Calculated properties

We ran harmonic transition-state theory on optB88-vdW//rev-vdW-DF2 on the reaction Ti(CH3CH(CH3)O)2(NH)* + H* → Ti(CH3CH(CH3)O)(NH)* + CH3CH(CH3)OH* on N/Ti-terminated TiN(100) (remark: the same calculation in rev-vdW-DF2 missed its lab check on barriers; the saddle is only one stage's, and another may be higher; DFT didn't follow the whole path) and found that its log10 of the forward rate constant in s⁻¹ (200 °C, per site at unit coverages) is -6.0, its log10 of the forward rate constant in s⁻¹ (300 °C, per site at unit coverages) is -2.8 and its log10 of the forward rate constant in s⁻¹ (400 °C, per site at unit coverages) is -0.6.

When the band of the umbrella of SiH3 bonded to Si (one mode per cell) at the reacting site before the step Si2H5* → SiH* + SiH4(g) (at two bonded surface atoms (Si-Si2H5 and Si-H)) on Si(110) with adsorbed H covering the rest of the surface (lateral cell size 1.3 nm²) is calculated with r2SCAN+rVV10 (remark: not checked against measurements; this method's intensities are noisy on Si and Ge, and weak ones by twofold or more), the infrared intensity (per cell, field normal to the surface) is 60 km/mol.

We ran r2SCAN+rVV10//rev-vdW-DF2 on adsorbed AlCl on Al/Co-terminated CoAl(110) (remark: the same calculation in rev-vdW-DF2 missed its lab check on binding energies; the slab's lower magnetic state isn't used) and found that its harmonic free energy of adsorption at 10 Pa (200 °C) is -2.35 eV, its harmonic free energy of adsorption at 10 Pa (300 °C) is -2.12 eV and its harmonic free energy of adsorption at 10 Pa (400 °C) is -1.88 eV.

When adsorbed AlH2F on Al/Rh-terminated RhAl(110) is calculated with r2SCAN+rVV10//rev-vdW-DF2 (remark: the same calculation in rev-vdW-DF2 missed its lab check), the adsorption energy (negative if bound) is -3.59 eV and the formation energy (against Al(s), HF(g) and H2(g)) is -3.91 eV.